We ran DFT (LDA) on the (110) surface plane of Heusler MnNi2Ge (Fm-3m, cubic) (8.1 Å thick) and found that its electronic density of states near the Fermi level (within about 0.2 eV) is 0.624 states/eV per atom, its electron spin polarization in an energy window around E_F is -21.66 % and its maximum spin magnetic moment on a single atom is 4.129 μ_B.

We ran DFT (PBE) on rutile vanadium dioxide (P4_2/mnm, tetragonal) and found that its electronic density of states near the Fermi level (within about 0.2 eV) is 0.787 states/eV per atom.

We ran DFT (PBEsol) on MnFe2 (P-3m1) and found that its electronic density of states near the Fermi level (within about 0.2 eV) is 1.285 states/eV per atom, its Fermi velocity averaged over the Fermi surface is 2.660 10⁵ m/s, its electron spin polarization in an energy window around E_F is 53.37 % and its maximum spin magnetic moment on a single atom is 2.065 μ_B.

When the (11-20) surface plane of Ti2CSn MAX phase (4.8 Å thick) is calculated with DFT (r2SCAN), the electronic density of states near the Fermi level (within about 0.2 eV) is 0.403 states/eV per atom.

We ran DFT (LDA) on the (11-20) surface plane of rhombohedral Al4 Cu1 Ru1 (R-3m, rhombohedral) (8.1 Å thick) and found that its electronic density of states near the Fermi level (within about 0.2 eV) is 0.469 states/eV per atom.

We ran DFT (PBEsol) on the (110) surface plane of tetragonal Al1 Cd1 Cu1 Mn1 (P4mm, tetragonal) (6.0 Å thick) and found that its electronic density of states near the Fermi level (within about 0.2 eV) is 0.731 states/eV per atom, its electron spin polarization in an energy window around E_F is -27.67 % and its maximum spin magnetic moment on a single atom is 3.374 μ_B.

When the (100) surface of ZrPtGe2 (Pmn21) (6.2 Å film) is calculated with PW91, the electronic density of states near the Fermi level (within about 0.2 eV) is 0.495 states/eV per atom.

When the (001) surface plane of tetragonal Al1 Co2 Cu2 (I4/mmm, tetragonal) (21.9 Å thick) is calculated with DFT (PBEsol), the electronic density of states near the Fermi level (within about 0.2 eV) is 1.144 states/eV per atom, the electron spin polarization in an energy window around E_F is -68.02 % and the maximum spin magnetic moment on a single atom is 0.862 μ_B.

When the (100) surface plane of tetragonal Cu2 Se2 Tl1 (I4/mmm, tetragonal) (5.7 Å thick) is calculated with BLYP, the electronic density of states near the Fermi level (within about 0.2 eV) is 0.511 states/eV per atom.

When the (100) surface plane of monoclinic C6 Nb3 Ta2 W1 (C2/m, monoclinic) (4.7 Å thick) is calculated with DFT (PBEsol), the electronic density of states near the Fermi level (within about 0.2 eV) is 0.616 states/eV per atom.

When the (10-10) surface plane of hexagonal Co2 Pd1 (P6_3/mmc, hexagonal) (3.6 Å thick) is calculated with DFT (PBE), the electronic density of states near the Fermi level (within about 0.2 eV) is 1.480 states/eV per atom, the electron spin polarization in an energy window around E_F is -78.46 % and the maximum spin magnetic moment on a single atom is 2.032 μ_B.

When the (001) surface plane of orthorhombic Mg1 Pb1 (Pmma, orthorhombic) (10.7 Å thick) is calculated with DFT (PBEsol), the electronic density of states near the Fermi level (within about 0.2 eV) is 0.418 states/eV per atom.

We ran DFT (r2SCAN) on the (010) surface plane of monoclinic Pd1 Si2 Ti1 (P2_1/m, monoclinic) (3.5 Å thick) and found that its electronic density of states near the Fermi level (within about 0.2 eV) is 0.693 states/eV per atom.

When orthorhombic chromium tetraboride (Immm, orthorhombic) is calculated with DFT (PBEsol), the electronic density of states near the Fermi level (within about 0.2 eV) is 0.099 states/eV per atom.

We ran DFT (LDA) on the (11-20) surface plane of rhombohedral dicalcium nitride (R-3m, rhombohedral) (3.6 Å thick) and found that its electronic density of states near the Fermi level (within about 0.2 eV) is 0.303 states/eV per atom.

We ran DFT (LDA) on the (10-10) surface plane of hexagonal magnesium stannide (P-62m, hexagonal) (19.4 Å thick) and found that its electronic density of states near the Fermi level (within about 0.2 eV) is 0.439 states/eV per atom.